## single Bi adatom on freestanding 1H-MoS$_{2}$ monolayer with a vertical O_S + O_S substitutional pair
rev-vdW-DF2 on r2SCAN+rVV10 geometries results
remark: not checked against measurements; assumes that the spin changes freely
permeation barrier across the sheet, referenced to the landing site: 6.96 eV

## isolated Ag atom on defective free-standing ML InSe (one V_Se, upper face)
RPBE on r2SCAN+rVV10 geometries results
remark: not checked against measurements
energy barrier for penetration through the sheet from above, measured from the landing site: 1.38 eV
through-layer migration barrier for an atom landing on the lower face, relative to its landing site: 0.94 eV

## single Ru atom on unsupported 1H-phase MoS$_{2}$ monolayer with one substitutional O at an upper-face S site
r2SCAN+rVV10 results
remark: not checked against measurements; assumes that the spin changes freely
energy barrier for penetration through the sheet from above, measured from the landing site: 2.82 eV
through-layer migration barrier for an atom landing on the lower face, relative to its landing site: 3.17 eV

## one H atom on free-standing pristine hexagonal bilayer SiO2
r2SCAN+rVV10 results
remark: r2SCAN+rVV10 missed the one such barrier measured
activation energy for crossing the sheet from the site where it lands: 0.03 eV
ΔE from the free atom to the saddle point for through-sheet diffusion: -0.05 eV
barrier to pass through the sheet from its deepest site: 0.15 eV
energy relative to ½ H2 (at the transition state for passing through): 2.28 eV

## one Nb adatom on free-standing monolayer h-BN with a tetravacancy (one N and its three neighbours removed) whose 6 rim atoms each hold one H
RPBE on r2SCAN+rVV10 geometries results
remark: not checked against measurements; a trap on the path costs more to leave; assumes that the spin changes freely
permeation barrier across the sheet, referenced to the landing site: 0.93 eV

## single Cr atom on unsupported 1H-phase TaS$_{2}$ monolayer with one substitutional O at an upper-face S site
RPBE on rev-vdW-DF2 geometries results
remark: not checked against measurements
energy barrier for penetration through the sheet from above, measured from the landing site: 2.75 eV
through-layer migration barrier for an atom landing on the lower face, relative to its landing site: 2.80 eV

## one Ag atom on free-standing graphene with a single C vacancy
HSE06+rVV10 on r2SCAN+rVV10 geometries results
remark: not checked against measurements
permeation barrier across the sheet, referenced to the landing site: 3.07 eV
E$_{b}$ for penetration through the sheet, from the most stable site: 3.05 eV

## Pt adatom on a free-standing 1T-SnS$_{2}$ monolayer with a nearest-neighbour S divacancy across the layer, one vacancy in the top and one in the bottom face
RPBE on r2SCAN+rVV10 geometries results
remark: not checked against measurements
permeation barrier across the sheet, referenced to the landing site: 1.37 eV

## one Au adatom on free-standing monolayer 1H-MoS$_{2}$ with three vacant S columns around one ring
HSE06+rVV10 on r2SCAN+rVV10 geometries results
remark: not checked against measurements; leaving the opening costs more
permeation barrier across the sheet, referenced to the landing site: 1.15 eV

## single Rh atom on free-standing graphene with a C monovacancy whose 3 edge atoms are substituted by N
rev-vdW-DF2 on r2SCAN+rVV10 geometries results
remark: not checked against measurements; assumes that the spin changes freely; leaving the opening costs more
permeation barrier across the sheet, referenced to the landing site: 2.08 eV

## isolated Pd atom on defective free-standing ML InSe (one V_Se, upper face)
HSE06+rVV10 on r2SCAN+rVV10 geometries results
remark: not checked against measurements; a trap on the path costs more to leave; from below, a trap on the path costs more to leave
energy barrier for penetration through the sheet from above, measured from the landing site: 1.46 eV
through-layer migration barrier for an atom landing on the lower face, relative to its landing site: 0.14 eV

## one Ti atom on free-standing monolayer 1H-MoSe2 with one Se vacancy in the upper face
HSE06+rVV10 on r2SCAN+rVV10 geometries results
remark: not checked against measurements; from below, a trap on the path costs more to leave
energy barrier for penetration through the sheet from above, measured from the landing site: 3.57 eV
through-layer migration barrier for an atom landing on the lower face, relative to its landing site: 1.26 eV

## single Fe atom on freestanding monolayer h-BN with a divacancy
HSE06+rVV10 on r2SCAN+rVV10 geometries results
remark: not checked against measurements; leaving the opening costs more
permeation barrier across the sheet, referenced to the landing site: 0.14 eV

## one K adatom on free-standing 1L 1H-MoS$_{2}$ with one substitutional Re (Re_Mo)
HSE06+rVV10 on r2SCAN+rVV10 geometries results
remark: not checked against measurements
permeation barrier across the sheet, referenced to the landing site: 10.11 eV

## one calcium atom on an unsupported, defect-free monolayer of 1T-HfS$_{2}$
rev-vdW-DF2 on r2SCAN+rVV10 geometries results
remark: not checked against measurements; may not be converged; assumes that the spin changes freely
permeation barrier across the sheet, referenced to the landing site: 4.87 eV

## one Bi atom on free-standing pristine monolayer 1T-PtS2
RPBE on r2SCAN+rVV10 geometries results
remark: not checked against measurements
permeation barrier across the sheet, referenced to the landing site: 2.40 eV